DFT results

Q: What does DFT-r2SCAN give for Hf4InSn (space group P4/mcc)?
A: The length of lattice vector a is 6.929 Å and the c lattice constant is 5.544 Å.